r²SCAN+rVV10 run on La4HfZrRu2As4O4 (space group I-42m) (remark: doubtful: it includes the strain energy of another functional's geometry) finished: mixing enthalpy with respect to P-4m2 La2ZrRuAs2O2 and P-4m2 La2HfRuAs2O2 = -0.127 meV atom⁻¹